Q: What does DFT-r2SCAN give for rhombohedral SnHfO3 [R3m, rhombohedral] (-1.5% isotropic strain within the (0001) plane)?
A: The lowest q = 0 optical phonon frequency ν_opt (minus sign if imaginary) is 136.9 cm^-1, the mean electronic dielectric constant ε∞ is 5.216, the long-wavelength index of refraction (isotropic average) is 2.284 and the birefringence Δn (ne − no) is -0.081.

Q: What does HSE12s give for OsAlO4 [P21/c] (remark: doubtful)?
A: The volume per atom is 10 Å³/atom.

Q: What does HSEsol+SOC give for tetragonal SrPtZnAl2 [I4mm, tetragonal]?
A: The calculated electronic band gap is 0.0 eV.

Task: estimate the DFT-r2SCAN result for Sc2ZrZnN [P4/mmm].
Answer: D_calc 5.100 g/cm³, average nearest-neighbor distance 2.372 Å, a 4.364 Å, cell length c 4.453 Å and ⟨dNN⟩ (Zr site, 2-fold coordination) 2.226 Å

Task: estimate the MACE-MPA-0 (machine-learned potential) result for tetragonal Mg2Rh4AlSi [P4/mmm, tetragonal].
Answer: lowest q = 0 optical phonon frequency ν_opt (minus sign if imaginary) 122.7 cm^-1

Q: What does HISS+SOC give for 1T-SiTe2?
A: The calculated electronic band gap is 0.0 eV.

Task: estimate the DFT-PBEsol result for rhombohedral ordered Sn2.5Si0.5C [R3m, rhombohedral].
Answer: formation energy from the elements 0.6 eV per atom

Task: estimate the DFT-r2SCAN result for orthorhombic Rb2VI3F [Immm, orthorhombic] (at the lattice parameters of K2VI3F) (remark: without LO-TO splitting).
Answer: highest Γ-point phonon frequency 335 cm^-1